First-principles data

LiCuF2 in P4/mmm was studied in optB88-vdW (remark: doubtful: it relaxed to a cell whose proportions differ from the given one's by over 8%), where its average DOS within approximately ±0.2 eV of the Fermi level equals 0.253 states/eV per atom and its average Fermi velocity equals 1.940 10⁵ m/s. Within PBE0@PBE, GaAl5N6 in Cm is found to have a calculated Eg (direct) of 5.545 eV.